{"formula": "adsorbed zinc cluster of 5 atoms on clean TiC(100)", "case": "lowest-energy 3D or upright configuration", "xc": "r2SCAN+rVV10", "shortest Zn-Zn distance in the cluster [Å]": 2.41, "nearest-neighbour distance to surface C [Å]": 1.99, "net atomic charge summed over the cluster, Bader method [e]": 0.73, "cluster net spin magnetic moment from Hirshfeld analysis [μ_B]": 0.6, "cluster–support adhesion energy, E_adh (gas-phase cluster fixed in the adsorbed geometry as reference, positive for binding) [eV]": 5.70}
{"formula": "a 2-atom Zn cluster on monolayer WS2", "case": "lowest flat-lying form", "xc": "r2SCAN+rVV10", "shortest Zn-Zn distance in the cluster [Å]": 2.73, "nearest-neighbour distance to surface S [Å]": 3.16, "net atomic charge summed over the cluster, Bader method [e]": 0.19, "cluster net spin magnetic moment from Hirshfeld analysis [μ_B]": 0.0, "cluster–support adhesion energy, E_adh (gas-phase cluster fixed in the adsorbed geometry as reference, positive for binding) [eV]": 0.48}